First-principles data

Formula; Space group; Case; Method; Remark; Electronic DOS in a window of about ±0.2 eV centered on the Fermi energy [states/eV per atom]
BaAg2Sb2; P4/nmm; (110) surface, 9.5 Å film; optB88-vdW; -; 0.454
monoclinic Ti4MoBi; C2/m; -; DFT (LDA); -; 0.729
LiSnS2; R-3m; (11-20) surface, 9.4 Å film; rVV10; -; 0.176
orthorhombic Sc3CuO(110) surface; Cmcm; 6.3 Å film; HISS; -; 0.540
V5Sb4; I4/m; (110) surface, 6.9 Å film; DFT-HSE06; -; 0.371
monoclinic PtSeTe; C2/m; -; DFT-r2SCAN; -; 0.350
tetragonal HfV2Ga4(101) surface; I4/mmm; 8.0 Å film; r2SCAN+D3(BJ)-ATM+SOC; -; 0.703
orthorhombic MgPtPd4(010) surface; Cmmm; 11.6 Å film; DFT-PBEsol; -; 1.131
tetragonal Ru4RhAl5; P4/mmm; -; DFT-HSE06; -; 0.518
La3RhSe2; -; (001) film, about 9 Å thick (on the ordered crystal's own axes); DFT (LDA); -; 0.796
tetragonal Hf5Ru4Ni(101) surface; P4/mmm; 12.5 Å film; GAM; doubtful: the cells may differ in a second way, such as a distortion that only some of them made, so their differences needn't come from the stated change; 0.665
tetragonal La2Rh2In(100) surface; P4/mbm; 3.8 Å film; optB88-vdW; -; 0.714